Computed values

Crystal; Symmetry; Method; Remark; Highest-frequency Γ mode without LO–TO splitting [cm-1]
RbAuSeTe2; C2/c; PBEsol; without LO-TO splitting; 190